layered hexagonal phase of GaN containing calcium at 4.17% and tantalum at 2.08% of the cation sites, constrained to stay flat (stress-free, one quasi-random Ga45Ca2TaN48 cell) was studied in r²SCAN+rVV10, where its effective coordination number of nitrogen equals 3.6 and its average bond length of N equals 1.955 Å.

Within r²SCAN, HfO2:(Ca,Nb) in the polar Pca2₁ phase, on 3.12% and 6.25% of cation sites respectively (stress-free, one quasi-random Hf29Nb2CaO64 cell) (remark: not checked against measurements) is found to have a mean optical dielectric constant of 4.80.

Within r²SCAN+rVV10, a full inhibitor layer of trimethoxy(phenyl)silane (bound by SiPh(OMe)3 + H* → SiC8H11O2* + CH4O) on a-Si3N4 slab terminated by NH2 (4.3 nm⁻²) and NH (4.3 nm⁻²) (1.16 nm² cell, 1.7 molecules per nm²) (remark: one patch of a glass that a learned potential made; the slab has a lower form; this layer may not form) is found to have a mean surface-adsorbate Si-N bond length of 1.69 Å, a mean net Bader charge of the largest adsorbed fragment per molecule of 0.76 e and a change in the cell's dipole moment from the uninhibited surface (positive if its positive end points outward) of 0.05 e Å.

The etch step HCl(g) → Cl (on 3 W) + H (on 1 O) (HCl splitting its H-Cl bond, starting over W and O) on W(110), with half a layer of O in threefold hollows (2×1) (1.13 nm² cell) was studied in r²SCAN+rVV10, where its zero-point energy change upon adsorption prior to reaction equals 0.04 eV and its ΔZPE of reaction (separated reactants → product) equals 0.14 eV.

Within r²SCAN, fcc Rh(100) with an ordered adlayer of one H atom per primitive surface cell (primitive surface cell) (remark: not checked against measurements; the layer's order was imposed; the layer has no moiré or disorder to scatter from) is found to have a share of reflected electrons that change band of 0.15.

EtCOOH adsorbed on Mo(110), with half a layer of O in threefold hollows (2×1) (coverage 0.89 per nm², intact) was studied in r²SCAN+rVV10, where its slab deformation energy equals 0.15 eV, its E(adsorbate in adsorbed geometry) − E(relaxed free adsorbate) equals 0.38 eV, its E_int between the deformed adsorbate and surface equals -2.07 eV and its dispersion component of the adsorption energy from the nonlocal correlation functional equals -0.43 eV.

A Ru atom (bonded to 4 O) of intact adsorbed RuO4 on (2×2)-O/Ru(0001) (0.25 ML, hcp hollow) (coverage 0.99 per nm²) was studied in RPBE ΔSCF on r²SCAN+rVV10 geometries (remark: not checked against measurements; partly dissociated, with a bond stretched by over 18%; at best metastable, as a reacted form is lower; less sure for a transition metal in a compound), where its Ru 3d5/2 binding energy shift relative to Ru bonded to 4 O in gas-phase RuO4, with the work function of the adsorbate-free surface added equals -8.68 eV.

Within r²SCAN, polar orthorhombic (Pca21) HfO2 with Ba on 3.12% of the cation sites and compensating vacancies on 1.56% of the O sites (clamped to the polar phase's (001) plane at +1% biaxial strain, in its own lowest orientation, one quasi-random Hf31BaO63 cell) (remark: not checked against measurements) is found to have a pseudocubic lattice parameter, shortest axis of 5.017 Å, an intermediate edge length of the pseudocubic cell of 5.083 Å and a longest edge of the pseudocubic cell of 5.322 Å.

Within GGA-PBEsol, the band of the rock of CH3 bonded to N (the 3rd highest in wavenumber of 3 such; 6 modes per cell) at the reacting site after the step Si-H* + Hf(NMe2)4 → Si-Hf(NMe2)3* + HNMe2 on Si0.5Ge0.5(100)-(2×1), with one H on each dimer atom (1.2 nm² cell) (remark: not checked against measurements; one random arrangement of the alloy; the product may have lower forms) is found to have an infrared band strength per cell for out-of-plane polarisation of 0.7 km/mol.

A Ga atom (bonded to 5 O at 1.84 to 2.08 Å) in InGaZnO4 in the amorphous state (defect-free, quenched sample 6) was studied in r²SCAN with semicore states (remark: such values missed their lab check; a learned potential made the glass), where its quadrupole interaction constant C_Q of the ⁷¹Ga nucleus equals 14.5 MHz.

the gas-phase reaction Ga(OEt)3 → Ga(OEt)2 + OEt was studied in PBE0-D3(BJ) (remark: not checked against measurements), where its BDE at 298 K equals 342.5 kJ/mol and its ΔS_rxn at 298 K and 1 bar equals 203 J/(mol K).

the Be–Os pair (neutral atoms, isolated) (lowest electronic state found, relative to the separate atoms) was studied in scalar-relativistic Hartree-Fock (remark: not checked against measurements), where its V(r = 0.45 Å) equals 665.7 eV, its V(r = 0.5 Å) equals 486.0 eV and its V(r = 0.6 Å) equals 274.1 eV.